Computed values

HF + AlCl2(PH2)(H2O) → PH3 + AlFCl2(H2O) (in water) (un-ionized molecules at 1 M in pure water, without explicit solvation) was studied in PBE0-D3(BJ)/SMD//B3LYP-D4 (remark: checked against only a few measurements; the continuum hydrates HF too weakly), where its ΔrG(25 °C) equals -125.9 kJ/mol.
Within ωB97M-V/SMD//B3LYP-D4, SiHF3 + HOCl → HCl + SiF3(OH) (in water) (un-ionized molecules at 1 M in pure water, without explicit solvation) (remark: checked against only a few measurements) is found to have a ΔrG(25 °C) of -357.6 kJ/mol and an electronic energy difference ΔEel (products minus reactants) of -363.5 kJ/mol.
Within ωB97M-V/C-PCM//B3LYP-D4, the aqueous reaction NH2OH + H16Si10 (SMILES [SiH2]1[SiH]2[SiH2][SiH]3[SiH2][SiH]1[SiH2][SiH]([SiH2]2)[SiH2]3) → H19NOSi10 (SMILES NO[SiH2][SiH]1[SiH2][SiH]2[SiH2][SiH2][SiH2][SiH]([SiH2]1)[SiH2]2) (un-ionized molecules at 1 M in pure water, without explicit solvation) (remark: checked against only a few measurements) is found to have a ΔrG(25 °C) of -21.0 kJ/mol.
Within ωB97M-V/C-PCM//B3LYP-D4, the aqueous reaction H3PO4 + Sc(OH)2(NHScCl2(H2O))(H2O) → ScCl2(OP(O)(OH)2)(H2O) + Sc(OH)2(NH2)(H2O) (undissociated molecules at 1 mol/L in pure water, no explicit solvent) (remark: checked against only a few measurements) is found to have a ΔrG(25 °C) of -72.0 kJ/mol.
Within ωB97M-V/SMD//B3LYP-D4, the aqueous reaction Si(NH2)(NHSiH3)3 + H2O2 → SiH3(NH2) + Si(NH2)(OOH)(NHSiH3)2 (undissociated molecules at 1 mol/L in pure water, no explicit solvent) (remark: checked against only a few measurements) is found to have a ΔrG(25 °C) of -23.8 kJ/mol and an electronic energy difference ΔEel (products minus reactants) of -17.8 kJ/mol.
NH2OH + SiH2(OH)(SbH2) → SiH2(OH)(ONH2) + SbH3 (in water) (un-ionized molecules at 1 M in pure water, without explicit solvation) was studied in PBE0-D3(BJ)/SMD//B3LYP-D4 (remark: checked against only a few measurements), where its ΔrG(25 °C) equals -56.2 kJ/mol.
the aqueous reaction CH3C(O)OOH + H16GeOSi9 (SMILES O[Si]12[SiH2][SiH]3[SiH2][SiH]([SiH2][SiH]([SiH2]3)[GeH2]1)[SiH2]2) → CH3COOH + H16GeO2Si9 (SMILES O[Si]12[O][GeH2][SiH]3[SiH2][SiH]([SiH2][SiH]([SiH2]3)[SiH2]1)[SiH2]2) (un-ionized molecules at 1 M in pure water, without explicit solvation) was studied in ωB97M-V/SMD//B3LYP-D4 (remark: checked against only a few measurements), where its ΔrG(25 °C) equals -429.4 kJ/mol and its electronic energy difference ΔEel (products minus reactants) equals -436.4 kJ/mol.
Within r²SCAN-D4/SMD//B3LYP-D4, the reaction H2O + ZrF3(OSi(OH)3) → Si(OH)4 + ZrF3(OH) in aqueous solution (un-ionized molecules at 1 M in pure water, without explicit solvation) (remark: checked against only a few measurements) is found to have a ΔrG(25 °C) of 1.5 kJ/mol.
Within ωB97M-V/C-PCM//B3LYP-D4, H2O + Ti(OH)3(OSiF3) → SiF3(OH) + Ti(OH)4 (in water) (un-ionized molecules at 1 M in pure water, without explicit solvation) (remark: checked against only a few measurements) is found to have a ΔrG(25 °C) of 15.9 kJ/mol.
the aqueous reaction H2O + C6H8O3Si (SMILES O[Si](O)(O)c1ccccc1) → Si(OH)4 + C6H6 (SMILES c1ccccc1) (un-ionized molecules at 1 M in pure water, without explicit solvation) was studied in LC-ωPBE-D3(BJ)/SMD//B3LYP-D4 (remark: checked against only a few measurements), where its ΔrG(25 °C) equals -105.0 kJ/mol.
H2O2 + Ge(OH)3(NHGeF3) → GeF3(OOH) + Ge(OH)3(NH2) (in water) (un-ionized molecules at 1 M in pure water, without explicit solvation) was studied in LC-ωPBE-D3(BJ)/SMD//B3LYP-D4 (remark: checked against only a few measurements), where its ΔrG(25 °C) equals 36.0 kJ/mol.
Within ωB97M-V/C-PCM//B3LYP-D4, the reaction HCl + Si(OH)3(OSc(OH)2(H2O)) → Si(OH)4 + ScCl(OH)2(H2O) in aqueous solution (un-ionized molecules at 1 M in pure water, without explicit solvation) (remark: checked against only a few measurements) is found to have a ΔrG(25 °C) of -46.6 kJ/mol.
Within PBE0-D3(BJ)/SMD//B3LYP-D4, the aqueous reaction H2O2 + Si(OH)3(Si(SiH3)3) → H2O + Si(OH)3(OSi(SiH3)3) (un-ionized molecules at 1 M in pure water, without explicit solvation) (remark: checked against only a few measurements) is found to have a ΔrG(25 °C) of -482.0 kJ/mol.
HOCl + GeH2(OH)(SiH3) → HCl + GeH2(OH)(OSiH3) (in water) (un-ionized molecules at 1 M in pure water, without explicit solvation) was studied in PBE0-D3(BJ)/SMD//B3LYP-D4 (remark: checked against only a few measurements), where its ΔrG(25 °C) equals -346.5 kJ/mol.
the aqueous reaction HF + C6H10O3Si2 (SMILES O[Si](O)(O[SiH3])c1ccccc1) → SiH3(OH) + C6H7FO2Si (SMILES O[Si](O)(F)c1ccccc1) (undissociated molecules at 1 mol/L in pure water, no explicit solvent) was studied in PBE0-D3(BJ)/SMD//B3LYP-D4 (remark: checked against only a few measurements; the continuum hydrates HF too weakly), where its ΔrG(25 °C) equals -26.8 kJ/mol.
Within ωB97M-V/SMD//B3LYP-D4, HCl + Si(OH)3(OGeF3) → Si(OH)4 + GeF3Cl (in water) (un-ionized molecules at 1 M in pure water, without explicit solvation) (remark: checked against only a few measurements) is found to have a ΔrG(25 °C) of -20.1 kJ/mol and an electronic energy difference ΔEel (products minus reactants) of -16.6 kJ/mol.
Within ωB97M-V/C-PCM//B3LYP-D4, the reaction HF + Ta(O)(OH)2(NHTa(O)(OH)2) → Ta(O)(OH)2(NH2) + Ta(O)F(OH)2 in aqueous solution (un-ionized molecules at 1 M in pure water, without explicit solvation) (remark: checked against only a few measurements) is found to have a ΔrG(25 °C) of -76.5 kJ/mol.
Within ωB97M-V/SMD//B3LYP-D4, H2O2 + SiH2(OH)(SiH3) → H2O + SiH(OH)2(SiH3) (in water) (un-ionized molecules at 1 M in pure water, without explicit solvation) (remark: checked against only a few measurements) is found to have a ΔrG(25 °C) of -435.9 kJ/mol and an electronic energy difference ΔEel (products minus reactants) of -453.8 kJ/mol.
HOCl + SiH(OH)2(SiH3) → HCl + Si(OH)3(SiH3) (in water) (un-ionized molecules at 1 M in pure water, without explicit solvation) was studied in PBE0-D3(BJ)/SMD//B3LYP-D4 (remark: checked against only a few measurements), where its ΔrG(25 °C) equals -359.1 kJ/mol.
Within ωB97M-V/SMD//B3LYP-D4, HBr + Se(GeH3)(GeH2OH) → SeH(GeH3) + GeH2Br(OH) (in water) (un-ionized molecules at 1 M in pure water, without explicit solvation) (remark: checked against only a few measurements) is found to have a ΔrG(25 °C) of -30.9 kJ/mol and an electronic energy difference ΔEel (products minus reactants) of -24.9 kJ/mol.
Within DLPNO-CCSD(T)/CBS//B3LYP-D4 plus ωB97M-V/SMD solvation, the aqueous reaction HF + H7FO6Si5 (SMILES F[Si]12O[SiH2]O[SiH](O[SiH2]O1)O[SiH2]O2) → H8F2O6Si5 (SMILES O[SiH2]O[SiH]1O[SiH2]O[Si](F)(F)O[SiH2]O1) (un-ionized molecules at 1 M in pure water, without explicit solvation) (remark: checked against only a few measurements; the continuum hydrates HF too weakly) is found to have a ΔrG(25 °C) of -9.9 kJ/mol.
the aqueous reaction H2O2 + H16GeO2Si9 (SMILES [OH][Ge]1([OH])[SiH]2[SiH2][SiH]3[SiH2][SiH]([SiH2]2)[SiH2][SiH]1[SiH2]3) → H2O + H16GeO3Si9 (SMILES [OH][Ge]1([OH])[O][SiH]2[SiH2][SiH]3[SiH2][SiH]([SiH2]2)[SiH2][SiH]1[SiH2]3) (undissociated molecules at 1 mol/L in pure water, no explicit solvent) was studied in PBE0-D3(BJ)/SMD//B3LYP-D4 (remark: checked against only a few measurements), where its ΔrG(25 °C) equals -410.4 kJ/mol.
Within DLPNO-CCSD(T)/CBS//B3LYP-D4 plus ωB97M-V/SMD solvation, H2O2 + Hf(OH)(OSiH3)3 → Hf(OH)(OOH)(OSiH3)2 + SiH3(OH) (in water) (un-ionized molecules at 1 M in pure water, without explicit solvation) (remark: checked against only a few measurements) is found to have a ΔrG(25 °C) of 10.5 kJ/mol.
HCl + Ga(OH)2(NHGaF2(H2O))(H2O) → Ga(OH)2(NH2)(H2O) + GaF2Cl(H2O) in aqueous solution (un-ionized molecules at 1 M in pure water, without explicit solvation) was studied in r²SCAN-D4/SMD//B3LYP-D4 (remark: checked against only a few measurements), where its ΔrG(25 °C) equals -59.3 kJ/mol.
Within ωB97M-V/C-PCM//B3LYP-D4, the aqueous reaction H2O2 + HfF3(NH2) → NH3 + HfF3(OOH) (undissociated molecules at 1 mol/L in pure water, no explicit solvent) (remark: checked against only a few measurements) is found to have a ΔrG(25 °C) of -70.3 kJ/mol.
the aqueous reaction HF + H5FO9Si6 (SMILES F[Si]12O[SiH]3O[SiH]4O[SiH](O3)O[SiH](O[SiH](O4)O1)O2) → H6F2O9Si6 (SMILES O[SiH]1O[SiH]2O[SiH](O1)O[SiH]1O[SiH](O2)O[Si](F)(F)O1) (un-ionized molecules at 1 M in pure water, without explicit solvation) was studied in ωB97M-V/C-PCM//B3LYP-D4 (remark: checked against only a few measurements), where its ΔrG(25 °C) equals -9.3 kJ/mol.
HF + SiF3(NHSiF3) → SiF4 + SiF3(NH2) (in water) (un-ionized molecules at 1 M in pure water, without explicit solvation) was studied in ωB97M-V/SMD//B3LYP-D4 (remark: checked against only a few measurements; the continuum hydrates HF too weakly), where its ΔrG(25 °C) equals -63.9 kJ/mol and its electronic energy difference ΔEel (products minus reactants) equals -53.8 kJ/mol.
SiF2(OH)(CH3) + H2O2 → SiF2(OH)(OCH3) + H2O (in water) (un-ionized molecules at 1 M in pure water, without explicit solvation) was studied in LC-ωPBE-D3(BJ)/SMD//B3LYP-D4 (remark: checked against only a few measurements), where its ΔrG(25 °C) equals -313.8 kJ/mol.
SiF3(SiH2F) + H2O → SiH3F + SiF3(OH) (in water) (un-ionized molecules at 1 M in pure water, without explicit solvation) was studied in r²SCAN-D4/SMD//B3LYP-D4 (remark: checked against only a few measurements), where its ΔrG(25 °C) equals -134.2 kJ/mol.
HCl + Al(OH)2(NHAlF(OH)(H2O))(H2O) → Al(OH)2(NH2)(H2O) + AlFCl(OH)(H2O) in aqueous solution (un-ionized molecules at 1 M in pure water, without explicit solvation) was studied in DLPNO-CCSD(T)/CBS//B3LYP-D4 plus ωB97M-V/SMD solvation (remark: checked against only a few measurements), where its ΔrG(25 °C) equals -71.9 kJ/mol.
H2O2 + TiF3(NH2) → NH3 + TiF3(OOH) (in water) (un-ionized molecules at 1 M in pure water, without explicit solvation) was studied in LC-ωPBE-D3(BJ)/SMD//B3LYP-D4 (remark: checked against only a few measurements), where its ΔrG(25 °C) equals -50.0 kJ/mol.
Within PBE0-D3(BJ)/SMD//B3LYP-D4, H2O2 + Si(OH)3(OGeF3) → GeF3(OOH) + Si(OH)4 (in water) (un-ionized molecules at 1 M in pure water, without explicit solvation) (remark: checked against only a few measurements) is found to have a ΔrG(25 °C) of 26.1 kJ/mol.